[r2SCAN] am-InGaZnO₄, In atom (bonded to 6 O; 3.89 Å from the defect) at interstitial H (charge -1; as a hydroxyl; nearest metals In at 2.5 Å, In at 2.5 Å, In at 2.6 Å, Zn at 2.9 Å and Ga at 3.1 Å) (remark: not checked against measurements; a learned potential made the glass; metals trap two of the electrons, and in HSE06 such forms are almost never as stable as charge +1; includes a lasting rearrangement of the glass; without the cell's charged background, about 0.2 eV higher per unit of positive charge; with the core hole its sign may differ): initial-state ΔBE(In 1s) vs. the In mean in the defect-free film = -0.01 eV, defect-induced initial-state shift in the In 1s binding energy of the same atom = 0.10 eV